| Formula | Space group | Case | experiment | Theory | Remark | Result |
|---|---|---|---|---|---|---|
| NiAs-type AlAs | - | - | AlAs (zincblende, F-43m): band gap 2.23 eV (0 K) | sX-LDA | - | theoretical energy band gap 0.00 eV |
| MgSiZn | No. 131 | (1+1) SL | - | PET-OMat-S (machine-learned potential) | - | Voigt–Reuss–Hill shear modulus 32.07 GPa; Young's modulus E in the Hill approximation 80.72 GPa; polycrystalline Poisson's ratio ν (Hill average) 0.259; polycrystalline longitudinal sound velocity 5.424 km s⁻¹; speed of sound (shear waves, polycrystal) 3.095 km s⁻¹; Debye temperature from elastic constants 380.6 K |
| Co2FeNi2Pt | No. 38 | (1+1) SL | - | GAM | - | magnetic moment 1.36 μB/atom |
| CaLaCu2Si2Ge2 | Cm | 2 + 2 superlattice | - | r2SCAN | - | atomic volume 18.9 Å3/atom |
| ZrTaV4 | F-43m | 1 + 1 superlattice | - | PBEsol | - | atomic volume 15.2 Å3/atom |
| Ir3Nb2Ru3 | No. 164 | (2+2) SL | - | PBEsol | - | Debye temperature from elastic constants 442.7 K |
| Sn2Ti3Zr3 | No. 164 | (2+2) SL | - | LDA | doubtful: it includes the strain energy of another functional's geometry | formation enthalpy -0.33 eV per atom |
| NbSTa | No. 11 | (2+2) SL | - | rVV10 | - | atomic volume 17.9 Å3/atom |
| Al2YZn2 | No. 129 | - | - | PET-MAD-S 1.6 (machine-learned potential) | - | atomic volume 18.2 Å3/atom |
| HfTiI5Br | Amm2 | 2 + 2 superlattice | - | r²SCAN+D3(BJ) | - | density of states within about 0.4 eV of the Fermi energy 0.319 states/eV per atom |
| Al2Au2HfNi2Zr | No. 164 | (2+2) SL | - | r2SCAN | - | mass density 10.62 g cm⁻³; mean distance to the closest neighbouring atom 2.550 angstrom; lattice constant a 4.247 angstrom; c-axis lattice parameter 16.72 angstrom; average distance between each Zr atom and its closest neighbour 2.547 angstrom; average distance between each Hf atom and its closest neighbour 2.505 angstrom |
| CuMoNbTi | No. 47 | (2+2) SL | - | BEEF-vdW | - | atomic volume 15.8 Å3/atom |
| BPt2 | No. 123 | - | - | HSE06 | - | formation enthalpy -0.19 eV per atom |
| FeMnV4W2 | No. 25 | - | - | r2SCAN | doubtful: the cells may be in different spin or electronic states, so their differences needn't come from the stated change | formation enthalpy -0.07 eV per atom |
| Fe2CoGa4 | I4/mmm | - | - | PET-OMat-S (machine-learned potential) | - | second-order elastic constant C44 102.1 GPa; highest Γ-point phonon frequency of the simulation cell 315.7 cm-1; polycrystalline Poisson's ratio ν (Hill average) 0.257; polycrystalline longitudinal sound velocity 5.689 km s⁻¹; speed of sound (shear waves, polycrystal) 3.252 km s⁻¹; Debye temperature from elastic constants 453.1 K |
| CdY2Zn | No. 51 | - | - | PBEsol | - | formation enthalpy -0.36 eV per atom |